{"compound": "amorphous InGaZnO4", "system": "Ga atom (bonded to 4 O at 1.83 to 1.86 Å), defect-free, quenched sample 5", "method": "DFT (r2SCAN)", "remark": "such values missed their lab check; a learned potential made the glass", "⁷¹Ga quadrupole coupling C_Q (eQV_zz/h) [MHz]": -9.0, "ηQ": 0.81}